Calculated properties

With HSE06, we obtain for V_O near the orthorhombic HfO2(100)/amorphous SiO2 interface (5.8 Å into orthorhombic HfO2 from interface 1, site bonded to 3 Hf) (remark: one site in one model) a net spin moment (charge state +2) of 0.00 μB and a shortest distance across the vacancy, Hf-Hf (charge state +2) of 3.82 Å. Calculations on a regular Si-Si bond with added 2 F near the interface of SiO2 on relaxed Si0.25Ge0.75(001) (0.7 Å from interface 2 on the Si0.25Ge0.75 side) with HSE06 (remark: one site in one model) yield a net spin moment (charge state 0) of 0.00 μB. Calculations on nitrogen vacancy (V_N) close to the interface between amorphous Al2O3 and amorphous Si3N4 (3.1 Å from interface 2 in a-Si3N4, coordinated by 3 Si) with HSE06 (remark: one site in one model) yield a net spin moment (charge state +1) of 0.00 μB and a shortest distance across the vacancy, Si-Si (charge state +1) of 2.47 Å. With HSE06, we obtain for an O vacancy in the interfacial region between an amorphous Al2O3 film and the ZnO(11-20) substrate (in ZnO, 2.3 Å from interface 1, bonded to 4 Zn atoms) (remark: one site in one model) a net spin moment (charge state +2) of 0.00 μB and a shortest distance across the vacancy, Zn-Zn (charge state +2) of 3.72 Å. With HSE06, we obtain for Cu_Ga with added H near the a-HfO2/a-InGaZnO4 interface (at a depth of 3.1 Å in amorphous InGaZnO4 from interface 1) (remark: one site in one model) a net spin moment (charge state 0) of 1 μB and a largest Hirshfeld spin of one atom, on Cu (charge state 0) of 0.73 μB. With HSE06, we obtain for C_Si near the interface of SiO2 with the polar (0001) and (000-1) faces of 4H-SiC (5.2 Å from the C-face 4H-SiC (000-1) interface (interface 2) into the amorphous SiO2, bonded to 4 O) (remark: one site in one model) a net spin moment (charge state -1) of 1 μB, a length of the C atom's shortest bond, to O (charge state -1) of 1.349 Å, an intrinsic atomic orbital (IAO) charge of the C atom (charge state -1) of 0.53 e and a largest Hirshfeld spin of one atom, on C (charge state -1) of 0.59 μB. Calculations on a Ge vacancy near the SiO2/Si0.5Ge0.5(001) interface (Si0.5Ge0.5 strained to Si) (6.2 Å deep in Si0.5Ge0.5 from interface 2, site coordinated by 2 Ge and 2 Si) with HSE06 (remark: one site in one model) yield a net spin moment (charge state -2) of 0.00 μB and a shortest distance across the vacancy, Si-Ge (charge state -2) of 2.58 Å. With HSE06, we obtain for V_O + F near the interface of a-La2O3 on a-SiO2 (at a depth of 2.4 Å in amorphous La2O3 from interface 1) (remark: one site in one model) a net spin moment (charge state 0) of 1 μB, a length of the F atom's shortest bond, to La (charge state 0) of 2.488 Å, an intrinsic atomic orbital (IAO) charge of the F atom (charge state 0) of -0.57 e and a largest Hirshfeld spin of one atom, on La (charge state 0) of 0.20 μB.